With r²SCAN molecular dynamics, we obtain for the recoil ejection of Si from the surface of Si(111), with one OH on each top Si atom (kick along the outward normal to the Si atom, which has 4 Si-Si bonds to the surface and lies 2.92 Å below the highest atom, 1.15 nm² cell at 0 K, one trajectory after a recoil of 13.62 eV) a magnetic moment within the Si's atomic spheres (at 52.84 fs) of 0.25 μB, a magnetic moment within the Si's atomic spheres (at 64.84 fs) of 0.42 μB, a magnetic moment within the Si's atomic spheres (at 79.84 fs) of 0.48 μB, a magnetic moment within the Si's atomic spheres (at 97.84 fs) of 0.53 μB and a magnetic moment within the Si's atomic spheres (at 120.34 fs) of 0.56 μB.